Computed values

According to DFT-PBEsol, Sr$_4$SeS$_3$ (Pm$\bar{3}$m, no. 221) has a longitudinal acoustic velocity (polycrystalline average) of 4.894 km s⁻¹, a v$_t$ (polycrystal) of 2.887 km s⁻¹ and a θ$_D$ from elastic constants of 315.5 K.
At the PET-OMat-S (machine-learned potential) level, TaRhCo$_4$ (F$\bar{4}$3m, no. 216) shows a longitudinal acoustic velocity (polycrystalline average) of 5.208 km s⁻¹, a v$_t$ (polycrystal) of 2.667 km s⁻¹ and a θ$_D$ from elastic constants of 384.4 K.
At the DFT-PBEsol level, Pd$_5$Pt$_3$Si$_4$ (I$\bar{4}$2m, no. 121) shows a longitudinal acoustic velocity (polycrystalline average) of 4.928 km s⁻¹, a v$_t$ (polycrystal) of 2.213 km s⁻¹ and a θ$_D$ from elastic constants of 300.4 K.
At the DFT-PBEsol level, Cu$_2$GaBTeSe$_3$ (P1, no. 1) shows a longitudinal acoustic velocity (polycrystalline average) of 4.627 km s⁻¹, a v$_t$ (polycrystal) of 2.490 km s⁻¹ and a θ$_D$ from elastic constants of 304.4 K.
At the DFT-PBEsol level, CaAg$_3$Si$_2$ (Cmmm, no. 65) shows a longitudinal acoustic velocity (polycrystalline average) of 4.668 km s⁻¹, a v$_t$ (polycrystal) of 2.455 km s⁻¹ and a θ$_D$ from elastic constants of 310.6 K.
At the DFT-PBEsol level, Cu$_3$SbTe$_3$S (R3m, no. 160) shows a longitudinal acoustic velocity (polycrystalline average) of 3.626 km s⁻¹, a v$_t$ (polycrystal) of 1.502 km s⁻¹ and a θ$_D$ from elastic constants of 173.1 K.
According to DFT-PBEsol, Sr2AuNi2 (Immm) has a longitudinal acoustic velocity (polycrystalline average) of 3.661 km s⁻¹, a v$_t$ (polycrystal) of 1.913 km s⁻¹ and a θ$_D$ from elastic constants of 230.9 K.
According to PET-OMat-S (machine-learned potential), In$_4$AsP$_3$ (Cm, no. 8) has a longitudinal acoustic velocity (polycrystalline average) of 4.429 km s⁻¹, a v$_t$ (polycrystal) of 2.481 km s⁻¹ and a θ$_D$ from elastic constants of 273.3 K.
According to DFT-PBEsol, TiWRuAl$_3$ (Amm2, no. 38) has a longitudinal acoustic velocity (polycrystalline average) of 5.936 km s⁻¹, a v$_t$ (polycrystal) of 3.136 km s⁻¹ and a θ$_D$ from elastic constants of 426.8 K.
According to MACE-MPA-0 (machine-learned potential), Pd$_7$Sb (Fm$\bar{3}$m, no. 225) has a longitudinal acoustic velocity (polycrystalline average) of 4.291 km s⁻¹, a v$_t$ (polycrystal) of 1.935 km s⁻¹ and a θ$_D$ from elastic constants of 258.0 K.
At the MACE-MPA-0 (machine-learned potential) level, CaGa3 (Pm-3m) shows a longitudinal acoustic velocity (polycrystalline average) of 3.877 km s⁻¹, a v$_t$ (polycrystal) of 2.304 km s⁻¹ and a θ$_D$ from elastic constants of 277.7 K.
According to MACE-MPA-0 (machine-learned potential), NbNiCd (F$\bar{4}$3m, no. 216) has a longitudinal acoustic velocity (polycrystalline average) of 4.834 km s⁻¹, a v$_t$ (polycrystal) of 2.207 km s⁻¹ and a θ$_D$ from elastic constants of 283.3 K.
According to DFT-PBEsol, Rb$_2$CdZnF$_6$ (Fm$\bar{3}$m, no. 225) has a longitudinal acoustic velocity (polycrystalline average) of 4.689 km s⁻¹, a v$_t$ (polycrystal) of 2.439 km s⁻¹ and a θ$_D$ from elastic constants of 326.8 K.
According to DFT-PBEsol, Ba$_2$Al$_3$Sn (Pmm2, no. 25) has a longitudinal acoustic velocity (polycrystalline average) of 4.401 km s⁻¹, a v$_t$ (polycrystal) of 2.702 km s⁻¹ and a θ$_D$ from elastic constants of 283.1 K.
At the DFT (r2SCAN) level, ZrRu$_2$Ge (Fm$\bar{3}$m, no. 225) shows a longitudinal acoustic velocity (polycrystalline average) of 6.061 km s⁻¹, a v$_t$ (polycrystal) of 3.263 km s⁻¹ and a θ$_D$ from elastic constants of 437.4 K.
At the DFT-PBEsol level, WMoSi (Pmmn, no. 59) shows a longitudinal acoustic velocity (polycrystalline average) of 6.083 km s⁻¹, a v$_t$ (polycrystal) of 3.342 km s⁻¹ and a θ$_D$ from elastic constants of 453.0 K.
According to hybrid DFT (HSE06), TaNb$_5$S$_6$ (P$\bar{3}$1m, no. 162) has a longitudinal acoustic velocity (polycrystalline average) of 6.891 km s⁻¹, a v$_t$ (polycrystal) of 3.946 km s⁻¹ and a θ$_D$ from elastic constants of 526.7 K.
According to DFT (r2SCAN), YCuTeS (Cm, no. 8) has a longitudinal acoustic velocity (polycrystalline average) of 4.426 km s⁻¹, a v$_t$ (polycrystal) of 2.390 km s⁻¹ and a θ$_D$ from elastic constants of 275.2 K.
According to BEEF-vdW, MgCd$_2$ZnTe$_4$ (Cm, no. 8) has a longitudinal acoustic velocity (polycrystalline average) of 3.242 km s⁻¹, a v$_t$ (polycrystal) of 1.643 km s⁻¹ and a θ$_D$ from elastic constants of 167.8 K.
At the DFT-PBEsol level, HfWSi (Fmmm) shows a longitudinal acoustic velocity (polycrystalline average) of 5.192 km s⁻¹, a v$_t$ (polycrystal) of 2.946 km s⁻¹ and a θ$_D$ from elastic constants of 388.4 K.
At the DFT (r2SCAN) level, Ca$_3$Mg$_4$Ag$_2$La$_3$ (Imm2, no. 44) shows a longitudinal acoustic velocity (polycrystalline average) of 3.906 km s⁻¹, a v$_t$ (polycrystal) of 2.184 km s⁻¹ and a θ$_D$ from elastic constants of 234.3 K.
According to DFT-PBEsol, Sc$_2$HfN$_2$ (Immm, no. 71) has a longitudinal acoustic velocity (polycrystalline average) of 6.617 km s⁻¹, a v$_t$ (polycrystal) of 3.920 km s⁻¹ and a θ$_D$ from elastic constants of 541.0 K.
At the MACE-MPA-0+D3(BJ) (machine-learned potential) level, LiNbOsPb (F-43m) shows a longitudinal acoustic velocity (polycrystalline average) of 4.458 km s⁻¹, a v$_t$ (polycrystal) of 1.953 km s⁻¹ and a θ$_D$ from elastic constants of 259.6 K.
According to DFT-PBEsol, MgTaIrZn (F$\bar{4}$3m, no. 216) has a longitudinal acoustic velocity (polycrystalline average) of 4.571 km s⁻¹, a v$_t$ (polycrystal) of 2.238 km s⁻¹ and a θ$_D$ from elastic constants of 301.1 K.